DFT results

When AuSiNS [C2/c] is calculated with r2SCAN meta-GGA, the volume is 17.2 Å³/atom. We ran r²SCAN+rVV10 on Ni₅As₄ [Pmn2₁, No. 31] and found that its volume is 13.6 Å³/atom. We ran r²SCAN+U on Fe₃GaO₆ [P2₁/c, No. 14] and found that its volume is 10.0 Å³/atom. We ran r²SCAN+rVV10 on ZrO(NO3)2 [Pna21] and found that its volume is 12.1 Å³/atom. We ran r²SCAN+rVV10 on ScGaSb₂ [Pnma, No. 62] and found that its volume is 26.0 Å³/atom. When TlYbZnCl₇ [P1̄, No. 2] is calculated with r2SCAN meta-GGA, the volume is 29.6 Å³/atom. When CoRuO₂(BO₃) [P2₁/c, No. 14] is calculated with r²SCAN+U, the volume is 9.5 Å³/atom. When Ca₂OSe [Pmmn, No. 59] is calculated with r2SCAN meta-GGA, the volume is 20.4 Å³/atom.